Calculated properties

With HSE, we obtain for ScAg₂InO₄(10-10) (P-3m1) (film thickness 5.6 Å) a CBM depth below vacuum of 3.91 eV. With HSE12, we obtain for ordered InP₀.₇₅As₀.₂₅(11-20) (R3m) (film thickness 8.4 Å) a CBM depth below vacuum of 3.65 eV. With HSE, we obtain for Sr₂ScBiO₆ (R-3) a unit-cell parameter a of 5.811 Å, a cell parameter along the c axis of 14.07 Å, a density of 6.356 g/cm^3, an average nearest-neighbor distance of 2.165 Å and a shortest interatomic distance of 2.075 Å. With GGA-PBEsol, we obtain for ordered TiMn₄Al₀.₅Ga₀.₅ (P-4m2) a N(E) within ~0.4 eV of E_F of 1.249 states/eV per atom and a ΔH_mix relative to TiMn₄Al (F-43m) and TiMn₄Ga (F-43m) of -0.482 meV atom⁻¹. With GGA-PBEsol, we obtain for Al4PN3 (Pm-3m) a volume of 10.4 Å³ per atom. Calculations on Nb₆CN₅ (P-6m2) with r2SCAN+rVV10 yield a N(E) within ~0.4 eV of E_F of 0.283 states/eV per atom. With AM05, we obtain for Fe_Ti (site 1 of 2) in BaTiO₃ (C222₁) (1-in-6 replacement) a net magnetic moment of the simulation cell (spin only) of 2 μB and a largest atomic spin magnetic moment of 1.609 μB. Calculations on Cd4FeOTe3Se (P1) with SCAN+rVV10 yield a net magnetic moment μ of 0.40 μB/atom. With r²SCAN, we obtain for Cl substituting for C (4-fold site) in Al8C3N4 (R-3m) (1 in 12) a substitution energy E_sub of 2.01 eV. Calculations on Ba₃RuN₃(0001) (P6₃/m) (film thickness 8.2 Å) with r²SCAN yield an average nearest-neighbor distance of 2.229 Å, an extent of the slab's atomic coordinates along the surface normal of 5.436 Å and a shortest interatomic distance of 1.804 Å. Calculations on Ni₄Al(001) (Imma) (film thickness 11.9 Å) with PET-OMat-S (machine-learned potential) yield a specific surface energy of 2.10 J m⁻². With r2SCAN+SOC, we obtain for Nb₄Ru₄C₃N (I4mm) a N(E) within ~0.4 eV of E_F of 0.604 states/eV per atom.